Simulation summary

crystal	space group	case	theory	surface energy [J/m²]
Ca3SnS4	P4/mmm	(111) surface, ending in half a plane of SnS over CaS	r²SCAN	0.47
B1 holmium monosulfide	-	(110) surface, HoS termination above HoS	r²SCAN	1.20
Ba(ClO$_{4}$)$_{2}$·3H$_{2}$O	P6$_{3}$/m, #176	(10-12) surface, O (out of OH$_{2}$) termination above OH (out of ClO$_{3}$H), ClO$_{2}$ (out of ClO$_{3}$H), O, 2 O, 2 H (out of OH$_{2}$) and Cl	r²SCAN	0.19
calcium ferrite-type strontium indate	-	(100) surface, Sr termination above O	r²SCAN	1.33
Ca2Ge3O8	C2/m	(31-1) surface, ending in 2 O over Ge	r²SCAN	0.82
high-pressure clinoenstatite (MgSiO3)	C2/c	(010) surface, ending in MgO2 over MgSi2O2	r²SCAN	1.10
InKTe$_{2}$	I4/mcm, #140	(110) surface, a half-occupied layer of K termination above Te	r²SCAN+rVV10	0.31
CuO	P42/mmc	(112) surface, ending in CuO over CuO	r²SCAN	1.17
ordered Ga$_{0.5}$Al$_{1.5}$O$_{3}$	P-1, #2	(100) surface, 2 O termination above 2 Al	r²SCAN	1.70
CuBSeS	Cc, #9	(010) surface, Se termination above Cu	r²SCAN	0.35
Ca$_{2}$PO$_{3}$N	Pnma, #62	(010) surface, O termination above Ca$_{2}$PON	r²SCAN	0.97
Cd$_{2}$HgS$_{3}$	Cc, #9	(010) surface, HgCdS$_{2}$ termination above Cd$_{2}$S$_{2}$	r²SCAN+rVV10	0.48
K$_{3}$BAs$_{2}$	C2/c, #15	(11-1) surface, K termination above As	r²SCAN+rVV10	0.30
ordered Sr$_{0.5}$Ca$_{0.5}$TiO$_{3}$	Pmc2$_{1}$, #26	(210) surface, O termination above O, O and SrCaTi$_{2}$	r²SCAN	1.26
C15 Co$_{2}$Hf	-	(110) surface, a half-occupied layer of Co termination above HfCo	r²SCAN	2.63
MnLaSiN	P4/nmm, #129	(101) surface, La termination above Mn	r²SCAN	1.49